Computed values

Ta2Ni7 (C2/m, monoclinic)
functional: r2SCAN
modulus of rigidity (G): 93 GPa
E: 248 GPa

Nd2NCl2F (Ibam)
functional: G0W0 with the Bethe-Salpeter equation (from r²SCAN)
remark: 4f levels left out
energy of the lowest-lying direct excitonic state at the G₀W₀+BSE level: 3.95 eV
calculated exciton binding energy included in the optical gap: 0.47 eV

Bi28Mo2O47 (P1, triclinic)
functional: r²SCAN+U
heat of formation: -1.42 eV per atom

CaSn2O5 (Cmcm, orthorhombic)
functional: HSE06
heat of formation: -1.99 eV per atom

YSc3O6 (P21/m)
functional: DD-RSH-CAM with spin-orbit coupling
calculated DD-RSH-CAM minimum direct gap minus fundamental gap: 0.00 eV

Li5As4 (C2/m, monoclinic)
functional: PBEsol
theoretical density: 3.56 g/cm3
energy relative to the most stable decomposition products: 19 meV per atom
DOS(EF): 0.17 per eV per atom

Fe3AlSi2 (P4/mmm, tetragonal)
functional: PBEsol
modulus of rigidity (G): 144 GPa
E: 360 GPa

SrPtSi3(112) surface (I4mm, tetragonal)
functional: r2SCAN
γ_surf: 1.03 J/m²

Mg3Hg12TiS16(103) surface (I-43m, cubic)
functional: r²SCAN+rVV10
remark: perhaps lowered by a distortion
γ_surf: 0.41 J/m²

MgSc2O4 (Fd-3m, cubic)
functional: the study of doping limits (r²SCAN, against HSE06's band edges)
n-type Fermi-level pinning position below the conduction band edge: 0.58 eV
p-type dopability limit above the valence band edge: 2.01 eV

disodium carbonate (P63/mmc, hexagonal)
functional: r2SCAN
heat of formation: -1.85 eV per atom
experiment: Na2CO3 (C2/m): formation enthalpy -1131 kJ/mol (298 K)

K2Pb2Te3 (Pnma, orthorhombic)
functional: r²SCAN+rVV10
calculated band-gap energy: 1.28 eV